Calculated properties

According to r²SCAN+rVV10 on rev-vdW-DF2 geometries, an ordered monolayer of the phosphonic acid C18H39O3P (R-PO(OH)2 → RPO3* + H2, R = octadecyl) on clean copper (100) surface (Γ = 5.26 molecules nm⁻², 2/cell) (remark: this kind of calculation missed its lab check; such changes were mostly too negative) has a change in work function on coating of 0.44 eV.